[B2GP-PLYP-D3(BJ)//ωB97X-D3(BJ)] dissociative (e,2e) reaction of gas-phase CF3NO leading to neutral CF3N and the O⁺ ion, parent molecule: trifluoronitrosomethane (remark: this method's mean absolute error is over its lab check's limit): 0 K thermochemical limit for the reaction = 18.49 eV
[CCSD(T)//ωB97X-D3(BJ)] the gas-phase dissociative electron attachment e⁻ + Se(NMe2) → Se + NMe2⁻ (remark: not checked against measurements): 0 K thermochemical limit for the reaction = 1.93 eV
[CCSD(T)//ωB97X-D3(BJ)] reaction SiHFCl(g) + e⁻ → SiHF⁺(g) + Cl(g) + 2e⁻ (remark: not checked against measurements): 0 K thermochemical limit for the reaction = 12.81 eV
[B2GP-PLYP-D3(BJ)//ωB97X-D3(BJ)] gas-phase DEA channel HfCl4(py) + e⁻ → HfCl4⁻ + py, py: pyridine (remark: not checked against measurements): 0 K thermochemical limit for the reaction = 0.05 eV
[r²SCAN-D4//ωB97X-D3(BJ)] gas-phase dissociative electron attachment e⁻ + C3H8 → iPr⁻ + H, parent molecule: propane (remark: not checked against measurements): 0 K thermochemical limit for the reaction = 4.31 eV
[r²SCAN-D4//ωB97X-D3(BJ)] gas-phase dissociative electron attachment e⁻ + Mo(NtBu)Me → Mo(NtBu)⁻ + CH3 (remark: not checked against measurements): 0 K thermochemical limit for the reaction = 2.11 eV
[B2GP-PLYP-D3(BJ)//ωB97X-D3(BJ)] gas-phase dissociative ionization e⁻ + BCl2(OEt) → BCl2⁺ + OEt + 2 e⁻ (remark: not checked against measurements; a structure keeps a stray imaginary mode): 0 K thermochemical limit for the reaction = 13.11 eV
[ωB97M-V//ωB97X-D3(BJ)] gas-phase ion-pair dissociation e⁻ + TaCl4(OSiH3) → TaCl3(OSiH3)⁺ + Cl⁻ + e⁻ (remark: not checked against measurements): 0 K thermochemical limit for the reaction = 6.79 eV
[CCSD(T)//ωB97X-D3(BJ)] the gas-phase dissociative ionization e⁻ + SiCl2(OH2) → SiCl(OH2)⁺ + Cl + 2 e⁻ (remark: not checked against measurements): 0 K thermochemical limit for the reaction = 10.65 eV
[r²SCAN-D4//ωB97X-D3(BJ)] dissociative electron attachment to gas-phase SiCl2(CO) producing SiCl2⁻ and CO (remark: not checked against measurements): 0 K thermochemical limit for the reaction = -1.27 eV
[PBE0-D3(BJ)//ωB97X-D3(BJ)] dissociative (e,2e) reaction of gas-phase MoCl(CO)3 leading to neutral Mo(CO)3 and the Cl⁺ ion (remark: not checked against measurements): 0 K thermochemical limit for the reaction = 16.58 eV
[r²SCAN-D4//ωB97X-D3(BJ)] the gas-phase ion-pair formation e⁻ + SiBr3 → SiBr2⁺ + Br⁻ + e⁻ (remark: not checked against measurements): 0 K thermochemical limit for the reaction = 8.15 eV
[B2GP-PLYP-D3(BJ)//ωB97X-D3(BJ)] the gas-phase ion-pair formation e⁻ + SnCl2(NEtMe) → SnCl2⁻ + NEtMe⁺ (rearranged) + e⁻ (remark: not checked against measurements): 0 K thermochemical limit for the reaction = 4.68 eV
[B2GP-PLYP-D3(BJ)//ωB97X-D3(BJ)] gas-phase dissociative electron attachment e⁻ + FeCp(OH) → FeCp⁻ + OH (remark: not checked against measurements): 0 K thermochemical limit for the reaction = 3.83 eV
[PBE0-D3(BJ)//ωB97X-D3(BJ)] gas-phase ion-pair formation e⁻ + Sn(allyl)Cl3 → Sn(allyl)Cl2⁺ (rearranged) + Cl⁻ + e⁻ (remark: not checked against measurements): 0 K thermochemical limit for the reaction = 7.20 eV
[PBE0-D3(BJ)//ωB97X-D3(BJ)] the gas-phase dissociative ionization e⁻ + nacnac → CH3NCCHC(CH3)NCH3⁺ + CH3 + 2 e⁻, parent molecule: the neutral radical of the N,N'-dimethyl-2,4-pentanediiminato ligand (remark: not checked against measurements): 0 K thermochemical limit for the reaction = 8.99 eV